Simulation summary

[rev-vdW-DF2] reaction Mo(CH2CHCH2)Cp(CO)2* + O* → Mo(CH2CHCH2)(CO)2* + cyclo[CH(O)CHCHCHCH]* on Mo(321) (remark: this method missed its lab check; the barrier may be far too high, as the path may not begin at the reactant's lowest pose; only an estimate, as no saddle converged): ΔE‡ from the separately adsorbed reactants = 4.03 eV
[optB88-vdW//rev-vdW-DF2] step in which adsorbed C2H5 and adsorbed O react to give adsorbed C2H4 and adsorbed OH on Cu(111) (remark: the same calculation in rev-vdW-DF2 missed its lab check): ΔE‡ from the separately adsorbed reactants = 0.58 eV
[rev-vdW-DF2] Langmuir–Hinshelwood step RhCl(PF3)2* + H* → Rh(PF3)2* + HCl* on the (111) surface of Rh precovered with 12.7 H per nm², slab cell with a surface area of 1.57 nm² (remark: this method missed its lab check on clean surfaces' barriers): ΔE‡ from the separately adsorbed reactants = 1.24 eV
[optB88-vdW//rev-vdW-DF2] reaction Ru(EtCp)* + H* → Ru* + EtCpH* on Ru(10-15), EtCpH: 1-ethylcyclopentadiene (remark: the same calculation in rev-vdW-DF2 missed its lab check; the saddle is only one stage's, and another may be higher; DFT didn't follow the whole path): ΔE‡ from the separately adsorbed reactants = 1.79 eV